Computed values

Within HSE06, Tc on Si's site in β-Si3N4 (P63/m) (charge +1, spin 1, about Cs symmetry, nucleus: N with 2 Si at 1.76 Å and 1 Tc at 1.92 Å, 1.92 Å from the atom with the most spin) is found to have a ¹⁴N isotropic hyperfine coupling constant of -1.15 MHz, a ¹⁴N anisotropic hyperfine constant b (A∥ = a + 2b) of 2.87 MHz, a ¹⁴N quadrupole coupling constant e²qQ/h of -1.54 MHz, an electric field gradient asymmetry parameter of 0.49, a net unpaired spin inside the atomic Voronoi polyhedron of 0.140 electrons and an atomic s spin population ρ_s (PAW sphere) of 0.001 electrons.
the Ir monomer on monolayer WS₂ was studied in transition-state theory on PBEsol with r²SCAN+rVV10's prefactor (remark: the same calculation in r2SCAN+rVV10 missed its lab check on barriers), where its Γ_hop per path in the easiest direction at 25 °C equals 1.2e-11 s⁻¹, its Γ_hop per path in the easiest direction at 100 °C equals 7.8e-07 s⁻¹, its Γ_hop per path in the easiest direction at 250 °C equals 0.24 s⁻¹ and its Γ_hop per path in the easiest direction at 400 °C equals 260 s⁻¹.
Within r2SCAN, the 90 O atoms in a-In–Ga–Zn–O with cation ratio In:Ga:Zn = 2:1:3 (pristine structure from quench run 5) (remark: not checked against measurements; a learned potential made the glass) is found to have an initial-state O 1s XPS shift (std. dev. over atoms) of 0.32 eV, a minimum initial-state ΔBE(O 1s) referenced to the average BE of -0.75 eV and a most positive initial-state O 1s chemical shift from the average binding energy of these oxygen atoms of 0.69 eV.
Within PBEsol ΔSCF on r²SCAN+rVV10 geometries, a Br atom (bonded to Si, and to Ti of the surface; one of 4 alike) of intact adsorbed SiBr4 on clean TiN(100) slab (at a coverage of 0.86/nm²) (remark: not checked against measurements; partly dissociated, with a bond stretched by over 18%; at best metastable, as a reacted form is lower) is found to have a Br 3d5/2 binding energy shift relative to Br bonded to Si in gas-phase SiBr₄ (work function of the adsorbate-free surface added) of -4.90 eV.
Within RPBE//r²SCAN+rVV10, the removal of one surface atom as GeF(g) on H-passivated Ge(111) (one H per top Ge atom) in which 4.8 H/nm² have been swapped for F (in-plane supercell area: 1.25 nm2) (remark: not checked against measurements; an upper bound) is found to have an E_rem, lowest value among the sites found, any ligands sourced from the surface of 3.19 eV.
Within r2SCAN, arsenic solute at the Σ3[11̄0](111) symmetrical tilt grain boundary in body-centered cubic molybdenum (A = 0.69 nm² per solute) (remark: not checked against measurements) is found to have an E(solute at its as-cleaved free-surface site) − E(solute on a substitutional site in bulk Mo) of -1.54 eV.
the reaction Ti(Cp)* → Ti* + (Cp)* on Si/Ti-terminated Ti5Si3(0001) was studied in r²SCAN+rVV10//rev-vdW-DF2 (remark: the same calculation in rev-vdW-DF2 missed its lab check; run without spin, with rev-vdW-DF2's change with spin added), where its activation energy (E_a) relative to the adsorbed reactant state equals 1.46 eV.
Within PBEsol ΔSCF on r²SCAN+rVV10 geometries, a surface Ga atom (bonded to 3 O, and to N of the adsorbate; 1.1 Å below the adsorbate-free surface's top heavy atom) beside reacted SiH2(NEt2)2 (turned into C8H23N2Si (with H from the slab, on Ga and O)) on amorphous InGaZnO4 with 6.9 OH per nm² (coverage 0.43 per nm²) (remark: its lab check passed, but had no case like this; one small patch, and a learned potential made the glass; the surface is metastable, as it has a lower form; other products may be lower) is found to have a binding energy offset of the gallium 2p3/2 photoemission peak from the substrate's own peak of 0.46 eV.
Within LC-ωPBE-D3(BJ)/SMD//B3LYP-D4, Si–O bond cleavage in SiF₃-OSiH₃ (a cluster model of SiO₂) by F⁻ in aqueous solution (no further explicit waters, etchant at 1 mol/L, associative path) (remark: this method missed its lab check; rough, as its top isn't a saddle; with so few waters the barrier may be far off) is found to have a maximum Gibbs energy rise from the reactants or any minimum to a later transition state at 25 °C of 154.6 kJ mol⁻¹ and a decadic logarithm of the Eyring–Polanyi rate per bond in s⁻¹ at 25 °C with etchant at 1 mol dm⁻³ of -14.3.
Within r2SCAN, Mn migration by the vacancy mechanism in Ta2AlC (P63/mmc) (on Al's site, paired with a vacancy of Al) (remark: this method missed its lab check; diffusion in real samples may be far faster) is found to have a diffusion activation energy at the equilibrium vacancy concentration, bulk Al reference of 3.95 eV.
Within HSE06 on r²SCAN+rVV10 geometries, wurtzite-structure AlN containing 8.33 at.% gallium and 8.33 at.% lanthanum relative to total cations (σ = 0, single SQS configuration, Al₄₀Ga₄La₄N₄₈) (remark: this method missed its lab check) is found to have a theoretical bandgap (counting any defect levels) of 3.74 eV.
An In atom (with a share of the trapped electrons; neighbours O at 2.11, 2.17, 2.20 and 2.31 Å; nearest metal Ga at 2.64 Å; 1.86 Å from the defect) at an O vacancy with one H 2.9 Å away (charge -1; as H on metal; the missing O was bonded to 1 In, 1 Ga and 2 Zn; the metals nearest to the vacant site are Ga at 1.7 Å, In at 1.9 Å, Zn at 2.2 Å, Zn at 2.3 Å and In at 3.6 Å) in a-In–Ga–Zn–O with cation ratio In:Ga:Zn = 3:2:1 was studied in HSE06 on r²SCAN geometries (remark: such values missed their lab check, which had only other elements; a learned potential made the glass; it may ionize in a larger cell; metals trap two of the electrons, and in HSE06 such forms are almost never as stable as charge +1), where its ¹¹⁵In NMR quadrupolar coupling parameter C_Q equals -220 MHz and its quadrupolar asymmetry parameter η_Q equals 0.73.